1. CsPH (space group No. 1): RS-DDH theoretical band gap E_g 3.72 eV
2. C6H6BrN (space group No. 11): vdW-DF2 theoretical band gap E_g 3.65 eV
3. Cd2ScPd3 (space group No. 123), on the lattice of Mg2ScPd3: hybrid DFT (HSE06) theoretical band gap E_g 0.00 eV
4. cubic TaC, +0.8% biaxial strain in the (001) plane: DFT (r2SCAN) theoretical band gap E_g 0.00 eV
5. PrAgAl3 (space group No. 107), -0.75% biaxial strain in the (100) plane: hybrid DFT (HSE06) theoretical band gap E_g 0.00 eV
6. CSi5 (space group No. 21), +3% biaxial strain in the (010) plane: M05-2X theoretical band gap E_g 2.46 eV
7. Li2PbMnCl6 (space group P-1), spins parallel: hybrid DFT (HSE06) theoretical band gap E_g 4.33 eV
8. Cu5Zn4Ga (space group P4/mmm), on the lattice of Cu5Zn4Sn: HISS theoretical band gap E_g 0.00 eV
9. GaAlAs2 (space group P3m1): QSGW theoretical band gap E_g 2.10 eV
10. VPt (space group No. 221): r²SCAN+rVV10 theoretical band gap E_g 0.00 eV
11. chalcopyrite AgAlTe2: DFT-PBEsol theoretical band gap E_g 1.10 eV; vs observed: band gap = 2.27 eV
12. PdAl2F8 (space group No. 12): HSE12s (remark: doubtful: a missing or small moment may come from starting with too little spin, or none) theoretical band gap E_g 3.02 eV
13. Ag2SnSiTe4 (space group No. 1): r²SCANh theoretical band gap E_g 0.52 eV
14. LaFe2Sn (space group No. 194), on the lattice of LaFe2Ge: PBEsol+DMFT theoretical band gap E_g 0.00 eV
15. Ag4TeSe2 (space group No. 1), +2% uniaxial strain along [100], other dimensions held: DFT-PBEsol theoretical band gap E_g 0.00 eV
16. Cs2InBiI6 (space group No. 225): HLE17 theoretical band gap E_g 0.98 eV
17. Rb2NaBi (space group P63/mmc): hybrid DFT (HSE06) theoretical band gap E_g 0.32 eV
18. YMn2SnSi (space group No. 107): MVS theoretical band gap E_g 0.00 eV
19. Si2GeSn (space group No. 10), +1% biaxial strain in the (010) plane: hybrid DFT (HSE06) (remark: doubtful: the step to a band edge, which was taken from another method's bands, may not hold here) theoretical band gap E_g 0.00 eV
20. CI4 (space group No. 121), -1.6% uniaxial strain along [110]: DFT (LDA) theoretical band gap E_g 0.48 eV
21. TiNbMn4 (space group No. 164): HSE03 theoretical band gap E_g 0.00 eV
22. FeAu9Cu2 (space group No. 123): PBEsol+DMFT theoretical band gap E_g 0.00 eV
23. La9Co2Sn3 (space group P-3m1): DFT (r2SCAN) theoretical band gap E_g 0.00 eV
24. NbCoSi (space group No. 189): DFT-PBEsol theoretical band gap E_g 0.00 eV
25. Zr6Ge2N (space group No. 162): HISS theoretical band gap E_g 0.00 eV
26. CdZn5O6 (space group No. 156): hybrid DFT (HSE06) theoretical band gap E_g 1.67 eV
27. ZnPbO3 (space group No. 155): hybrid DFT (HSE06) theoretical band gap E_g 1.32 eV
28. Ta5WFe4 (space group No. 123), at 3 GPa: DFT (r2SCAN) theoretical band gap E_g 0.00 eV
29. Mg3ZnHg2S4Se2 (space group No. 1): DFT-PBEsol theoretical band gap E_g 1.44 eV
30. H2Hg2O3 (space group No. 164), on the lattice of H2Cd2O3: r²SCAN+D3(BJ) theoretical band gap E_g 0.00 eV
31. Hf3TaCu4 (space group No. 123): AM05 theoretical band gap E_g 0.00 eV
32. Cu7Ag (space group No. 187): DFT (r2SCAN) theoretical band gap E_g 0.00 eV